[DFT (PBE)] MgCdZn3O5 [R3m]: hole effective mass mh* harmonically averaged over directions = 0.607 m0
[DFT (PBE)] zinc(II) sulfide [P3m1], (0001) plane strained biaxially by +2.4%, remaining dimensions unchanged: hole effective mass mh* harmonically averaged over directions = 0.391 m0, strain-induced change in total energy = 10.88 meV per atom, mean biaxial stress (tension positive) = 3.643 GPa [lab value: unstrained ZnS (phase not stated): hole mass = 0.57 m_e (average weighted mass)]
[DFT (PBEsol)] ordered Ga0.75Al0.25N [P3m1], (0001) biaxial strain, ε = +0.5%: hole effective mass mh* harmonically averaged over directions = 0.490 m0
[DFT (PBEsol)] Pb3S2Se [Cmcm]: hole effective mass mh* harmonically averaged over directions = 0.129 m0
[WC] CsLiClBr [R3m], 1 GPa (remark: doubtful): hole effective mass mh* harmonically averaged over directions = 1.216 m0
[TASK] SrCdAsBr [Pmm2]: hole effective mass mh* harmonically averaged over directions = 0.763 m0
[DFT (PBE)] Mg3Cd2Zn3O8 [P3m1], +3% uniaxial strain parallel to [1-100]: hole effective mass mh* harmonically averaged over directions = 0.741 m0, strain-induced change in total energy = 3.718 meV per atom, σ (uniaxial, tension positive) = 3.136 GPa
[DFT (PBE)] WMoSe3Te [Imm2] (remark: doubtful): hole effective mass mh* harmonically averaged over directions = 0.975 m0
[WC] Sr2PbZrO6 [P4/mmm] (remark: doubtful): hole effective mass mh* harmonically averaged over directions = 0.566 m0
[DFT (r2SCAN)] MgSnTa2O8 [Amm2], (010) biaxial strain, ε = +1%: hole effective mass mh* harmonically averaged over directions = 1.502 m0
[GLLB-SC] sphalerite zinc(II) selenide, -1.2% uniaxial strain parallel to [110]: hole effective mass mh* harmonically averaged over directions = 0.273 m0 [lab value: unstrained ZnSe (zincblende, F-43m): hole mass = 0.6 m_e (300 K)]
[DFT (PBEsol)] B3PAsSb [Cm]: hole effective mass mh* harmonically averaged over directions = 0.252 m0, Hill shear modulus = 119.8 GPa, Young's modulus E in the Hill approximation = 277.4 GPa, Hill-averaged Poisson ratio = 0.158, Vickers hardness HV from an empirical formula = 18.09 GPa